Computed values

* β-gallium(III) oxide, Ga_i-Ca_Ga associate, charge +1, spin 1/2, on the Ga site with 6 O at a mean 2.00 Å, about C1 symmetry, nucleus: Ca with 6 O at 2.16 to 2.30 Å, part of the defect, 5.9 Å from the atom with the most spin: HSE (remark: this charge is never the stable one) ⁴³Ca quadrupolar coupling constant C_Q -3.13 MHz, η 0.19, Voronoi spin population of the atom 0.000 electrons
* α-gallium nitride, Si_Ga-Ca_Ga associate, charge +1, spin 1/2, about C1 symmetry, nucleus: Ca with 4 N at 2.20 to 2.26 Å, part of the defect, 2.26 Å from the atom with the most spin: r²SCAN on HSE06 geometries ⁴³Ca quadrupolar coupling constant C_Q -2.09 MHz, Voronoi spin population of the atom 0.038 electrons
* wurtzite aluminum nitride, Ca_Al-C_N associate, charge +1, spin 1/2, about Cs symmetry, nucleus: Ca with 3 N at 2.17 to 2.23 Å and 1 C at 2.31 Å, part of the defect, 2.23 Å from the atom with the most spin: HSE (remark: this charge is never the stable one; the sign means little, as η is near 1) ⁴³Ca quadrupolar coupling constant C_Q 5.44 MHz, η 0.96